DFT results

Formula	Case	Method	Si–Si(leaving group) Wiberg bond index	IAO net charge q(Si) of the central atom [e]	Intrinsic atomic orbital (IAO) charge of the departing silicon [e]
second transition state in the aqueous oxidation of the Si-Si bond of Si(SiH3)F2-SiH3 (a cluster model of silicon) by H2O2 with HF	3 further explicit waters, etchant at 1 mol/L, its parts already together, multistep oxidation; at this point: Si-O forms, Si-Si breaks, O-O breaks and H transfer	ωB97M-V/SMD//B3LYP-D4	0.71	1.28	0.26
second transition state in the aqueous cleavage of the Si-Si bond of SiH(OH)-Si on an edge of a ten-atom cage cut from silicon and capped with H, as on a (100) face (a cluster model of silicon) by HF	3 further explicit waters, etchant at 1 mol/L, associative path; at this point: Si-Si breaks	ωB97M-V/SMD//B3LYP-D4	0.10	1.28	-0.42